Computed values

Task: estimate the r2SCAN result for As_Ga at the As core of the vacancy-type Frank partial in AsGa (F-43m, no. 216) (1/3⟨111⟩ partial dislocation, line along ⟨110⟩, fault in the (111) plane, core configuration of lowest energy found, periodic images of the defect 16.0 Å apart along the line).
Answer: nearest-neighbour distance of As in the bulk, charge state +1 2.55 angstrom, net charge on the arsenic atom from Löwdin population analysis, for the bulk defect with total charge +1 0.22 e and Hirshfeld moment on the As atom in the bulk crystal (q = +1) 0.07 Bohr magnetons